NOF3 (R3m) by HSE06 hybrid DFT => theoretical E<sub>g</sub> 7.85 eV
TiNb<sub>4</sub>MoGa<sub>2</sub> (No. 115) by r2SCAN meta-GGA (remark: the magnetic order is undecided) => magnetic moment per atom 0.00 μB per atom
ScSiO<sub>2</sub>N (No. 12) by r2SCAN meta-GGA => bulk modulus 180 GPa
AgHg<sub>2</sub>InS<sub>4</sub> (No. 121) by r2SCAN+rVV10 => ρ<sub>calc</sub> 6.27 g/cm^3, energy relative to competing phases 23 meV per atom, cohesive energy 2.83 eV per atom
Al<sub>7</sub>Si<sub>2</sub>P<sub>7</sub> (No. 160) by r2SCAN, of the electrons alone, at long wavelengths => birefringence magnitude 0.034, optical index n 2.870
V13O16 (I-43m), double counting: fixed, bands: r2scan, kelvin: 600 by r2SCAN+DMFT at 600 K with a fixed double counting, paramagnetic, with an assumed rate for phonons => paramagnetic-state electrical resistivity at 600 K from dynamical mean-field theory 421 micro-ohm cm, Seebeck coefficient S of the paramagnetic phase at T = 600 K from DMFT 72 uV/K
FeCo<sub>3</sub>Ni<sub>4</sub> (No. 139) by r2SCAN meta-GGA => volume per atom 10.7 Å3/atom
PbLaGaTiO<sub>6</sub>(2-1-13) slab (No. 146) by r2SCAN meta-GGA => E<sub>surf</sub> 0.99 J/m^2
hexagonal ordered Rb<sub>0.25</sub>K<sub>0.75</sub>Si<sub>2</sub> (P6/mmm) by r2SCAN meta-GGA => volume per atom 25.6 Å3/atom
Sr<sub>3</sub>Mg<sub>6</sub>Si<sub>5</sub> (No. 176) by r2SCAN meta-GGA => magnetic moment per atom 0.00 μB per atom
GaAlN<sub>2</sub> (No. 156) by HSE06 hybrid DFT => volume per atom 10.9 Å3/atom
TiW<sub>6</sub>Re<sub>3</sub> (No. 123) by r2SCAN meta-GGA => hyperbolic window width ΔE 0.00 eV, chroma √(a*² + b*²) 2, L* value 76, a* (+ red, − green) 2, b* -1, lowest of the three principal plasma energies 2.98 eV